Calculated properties

formula & symmetry & theory & mean phonon frequency [cm-1] & Debye temperature of the mean phonon frequency [K] & widest phonon gap [cm-1] & zero point energy [meV/atom] & isochoric specific heat at 298 K [J/(g K)] \\
\hline
CuGeAsS & R3m & r²SCAN & 192 & 368 & 66 & 35.6 & 0.377 \\